First-principles data

formula & symmetry & method & remark & total magnetic moment per atom [μ_B/atom] \\
\hline
ordered Sn₂SiSe₁.₅S₂.₅ & P1, #1 & r²SCAN+rVV10 & - & 0.0 \\
PaUTi & P6/mmm & DFT (r2SCAN) & - & 0.0 \\
D019 Co₃Pt & P6₃/mmc, #194 & DFT (r2SCAN) & - & 1.5 \\
CsTlZnSiTe4 & C2/c & hybrid DFT (HSE06) & - & 0.0 \\
Zr2BeBN & P63/mmc & DFT (r2SCAN) & - & 0.0 \\
AlCP₂N₃ & P2₁/m, #11 & DFT (r2SCAN) & - & 0.0 \\
thallium bismuth telluride (TlBiTe₂) & R3̄m, #166 & r²SCAN+rVV10 & - & 0.0 \\
Pd₂ThS₄ (palladium thorium sulfide) & I4₁/a, #88 & DFT (r2SCAN) & - & 0.0 \\
ReTcAlB₂ (rhenium technetium aluminum boride) & Cmcm, #63 & DFT (r2SCAN) & - & 0.0 \\
Mg₄O (magnesium oxide) & R3̄m, #166 & DFT (r2SCAN) & - & 0.0 \\
Mg₆Ti₃C₂O₇ & P3̄m1, #164 & DFT (r2SCAN) & - & 0.0 \\
ordered W₀.₂₅Mo₀.₇₅As₂Te₂ & P3m1, #156 & r²SCAN+rVV10 & - & 0.0 \\
InCrTe₂ (indium chromium telluride) & P3̄m1, #164 & DFT (r2SCAN) & - & 0.0 \\
MgBe₂S₃ (magnesium beryllium sulfide) & I4̄m2, #119 & hybrid DFT (HSE06) & - & 0.0 \\
Ta₄C₃S₂ & P3m1, #156 & DFT (r2SCAN) & the magnetic order is undecided & 0.0 \\
intermetallic Dy₃Ga₂Sn₃ & P6̄2m, #189 & DFT (r2SCAN) & 4f moments left out & 0.0 \\